Al3As3InSb (P3m1) by PBE0 -> theoretical band gap 1.7 eV
AlInSb2 (P63mc), keeping the GaAlSb2 lattice by HSE06+D3(BJ) -> theoretical band gap 0.0 eV
O5Ti4 (I4/m), under biaxial strain of +2% in the (001) plane by DFT-HSE06 -> theoretical band gap 0.0 eV
InLa2Te (Pmmm) by SCAN+rVV10 -> theoretical band gap 0.0 eV
Co2B3 (P63/mmc) by DFT-HSE06 -> theoretical band gap 0.0 eV
Ca2HfS2Se2 (I4/mmm) by DFT-PBEsol -> theoretical band gap 0.0 eV
Ag3Ni (P63/mmc) by WC -> theoretical band gap 0.0 eV
BiAs7S12 (Pm), -0.8% biaxial strain in the (010) plane by rVV10 -> theoretical band gap 0.9 eV
As4In7PSb2 (R3m) by HSE12s -> theoretical band gap 0.0 eV
CoIr2PtSi5 (P3m1) by r²SCAN+rVV10 -> theoretical band gap 0.0 eV
LiLuNiPb (F-43m) by DFT (LDA) -> theoretical band gap 0.3 eV
Nb5Te4 (I4/m), under biaxial strain of -0.5% in the (001) plane by DFT-r2SCAN -> theoretical band gap 0.0 eV
LiAg2PCl6 (R3), -3% biaxial strain in the (0001) plane by HSE06+D3 -> theoretical band gap 4.4 eV
LiNO3 (R-3c), +1.5% strain applied along the [1-100] axis by HSE06@PBE -> theoretical band gap 5.2 eV
AsFe2Mn4Pb (P-4m2) by DFT-r2SCAN -> theoretical band gap 0.0 eV
HfIrSb (P42/mmc) by DFT-HSE06 -> theoretical band gap 0.0 eV
F2PtSSe5 (P1) by GW (G₀W₀@r²SCAN) -> theoretical band gap 1.8 eV
Ag9Al5Ga (R3) by DFT-PBEsol -> theoretical band gap 0.0 eV
C16H28CuN2O2 (C2/c), (100) biaxial strain, ε∥ = -2.25%, ε⊥ = 0 by PBEsol+DMFT -> theoretical band gap 2.0 eV
C8CrSi4Zr3 (P1) by PBEsol+DMFT -> theoretical band gap 0.0 eV
Al2Ga3InN6 (C222), (001) biaxial strain, ε∥ = -3%, ε⊥ = 0 by evGW0@PBEsol -> theoretical band gap 3.4 eV
Co2Cu3Mo (P-6m2) by LAK -> theoretical band gap 0.0 eV
CoGeMn2 (P4/mmm), under biaxial strain of +3% in the (001) plane by DFT-HSE06 (remark: doubtful: it relaxed to a cell whose proportions differ from the given one's by over 8%) -> theoretical band gap 0.0 eV
GaSeTeTl (P-6m2), under biaxial strain of -3% in the (0001) plane by HSE06+D3(BJ) -> theoretical band gap 0.0 eV
K4O4Th (C2/m) by HSE03 -> theoretical band gap 2.3 eV
AlCu3Ti2 (Cmmm) by DFT-HSE06 -> theoretical band gap 0.0 eV
Si2Ti3Zr (Fmm2) by DFT-HSE06 -> theoretical band gap 0.0 eV
AlInNi2 (Pmma) by DFT-HSE06 -> theoretical band gap 0.0 eV
Au2PbSn3Sr3 (P1), P1 chemical order, 50% hetero-pairs by HSEsol -> theoretical band gap 0.0 eV
AsPTe2S4 (P1) by DFT-r2SCAN -> theoretical band gap 1.1 eV
Al3GaGe4Se4 (C2/m) by HSE06+D3 -> theoretical band gap 1.2 eV
WC-type MoN by r²SCAN+SOC -> theoretical band gap 0.0 eV; vs observed: MoN (hexagonal, ordered, P63mc): band gap 0 eV (a metal, no gap)